[r2SCAN meta-GGA] Nb8CuNi3Pt12 (R-3m): formation energy from the elements = -0.36 eV atom⁻¹
[HSE06 hybrid DFT] Cr6NiPt (Pm-3) (remark: doubtful: a missing or small moment may come from starting with too little spin, or none): formation energy from the elements = 0.94 eV atom⁻¹